Computed values

r²SCAN gives antimony in silicon (001) strained by +0.5% and exposed to hydrogen at Δμ = −0.28 eV a γ$_{surf}$ of 0.603 J/m², a potential for clearing of -1.07 eV, a distance to the nearest phase boundary of 0.11 eV and an E$_{seg}$ of -1.39 eV. r²SCAN predicts that germanium in silicon (001) strained by −4% and exposed to antimony at Δμ = −0.42 eV has a γ$_{surf}$ of 0.844 J/m², an average surface stress τ$_{avg}$ of -0.861 N/m, a distance to the nearest phase boundary of 0.52 eV and an E$_{seg}$ of -0.0548 eV.